Calculated properties

| Formula | Space group | Case | Method | Remark | Result |
|---|---|---|---|---|---|
| α-Ga2O3 | R-3c | Mn on Ga's site, charge +1, 3 unpaired electrons, no free-carrier scattering, 1e20 defects/cm³, averaged over directions | HSE06 (partly with r²SCAN force constants) + T-matrix and Boltzmann transport | the same calculation in r2SCAN missed its lab check on dopants that give free carriers; the defect's scattering is probably a little low; leaves out scattering by the defect's spin or reorientation | κ_lat(200 K) 23.5 W m⁻¹ K⁻¹; κ_lat(400 K) 10.3 W m⁻¹ K⁻¹; κ_lat(600 K) 6.78 W m⁻¹ K⁻¹ |
| amorphous In-Ga oxide (In:Ga = 1:1) | - | In atom (bonded to 5 O at 2.08 to 2.26 Å) (the higher in coupling of 2 such), defect-free, quenched sample 8 | HSE06 on r²SCAN geometries | such values missed their lab check, which had only other elements; a learned potential made the glass | ¹¹⁵In quadrupolar coupling constant C_Q 253 MHz |
| bare Cu(110) | - | ordered monolayer of the phosphonic acid C6H7O3P (R-PO(OH)2 → RPO3H* + ½ H2, R = phenyl) | optB88-vdW on rev-vdW-DF2 geometries | not checked against measurements; a thicker slab binds a little more weakly; a small difference, which magnifies errors | incremental reaction energy per added molecule (3.19 → 3.72 nm⁻², negative if exothermic) -3.6 eV |
| amorphous In-Ga oxide (In:Ga = 1:5) | - | O atom (of a hydroxyl; neighbours Ga at 2.02 Å (which has 5 O), Ga at 2.15 Å (5 O), In at 2.32 Å (6 O); H at 0.991 Å; 0.99 Å from the defect) at interstitial H (charge +1; as a hydroxyl; nearest metals Ga at 2.5 Å, Ga at 2.6 Å, In at 2.8 Å, Ga at 2.8 Å and Ga at 2.8 Å) | LAK on r²SCAN geometries | such values missed their lab check; a learned potential made the glass; includes a lasting rearrangement of the glass; the sign means little, as η is near 1 | ¹⁷O quadrupole coupling constant (C_Q) -4.41 MHz; electric field gradient asymmetry parameter 0.82 |